According to r2SCAN+rVV10, a surface Al atom (bonded to 5 O; 2.4 Å below the adsorbate-free surface's top heavy atom) beside reacted AlMe3 (split into C2H6Al (on Al and O) and CH3 (on Al)) on clean amorphous Al2O3 surface (adsorption density 0.90 nm⁻²) (remark: one small patch, and a learned potential made the glass; other products may be lower) has a shortest bond length Al-O of 1.82 Å and a longest bond length Al-O of 1.89 Å.